Calculated properties

crystal & functional & result \\
\hline
gas-phase protolysis WH2Cp2 + HN(CH3)2 → WH(N(CH3)2)Cp2 + H2 & ωB97X-D3(BJ) & internuclear separation of the reacting W–H bond in the first reactant 1.70 Å; Mayer bond order (MBO) of the reactive W–H bond in the first reactant 0.90; Hirshfeld charge q_W in reactant 1 0.17 e; internuclear distance of the reacting H–N bond in the second reactant 1.01 Å; Mayer bond order of the reacting H-N bond in the second reactant 0.98 \\
gas-phase protolysis WH(NH2)Cp2 + NH3 → W(NH2)2Cp2 + H2 & ωB97X-D3(BJ) & internuclear separation of the reacting W–H bond in the first reactant 1.70 Å; Mayer bond order (MBO) of the reactive W–H bond in the first reactant 0.89; Hirshfeld charge q_W in reactant 1 0.31 e; internuclear distance of the reacting H–N bond in the second reactant 1.01 Å; Mayer bond order of the reacting H-N bond in the second reactant 1.00 \\
the gas-phase ligand exchange WOF4 + SiH(CH3)3 → WH(O)F3 + SiF(CH3)3 & ωB97X-D3(BJ) & W-H distance (new bond, first product) 1.71 Å; first-product Mayer bond order for the newly created W–H bond 0.94; Hirshfeld partial charge on the W atom of the first product 0.90 e; newly formed Si–F bond distance in product 2 1.62 Å; BO_Mayer(Si–F) of the new bond in product 2 1.07; net charge on Si in the second product from Hirshfeld population analysis 0.45 e \\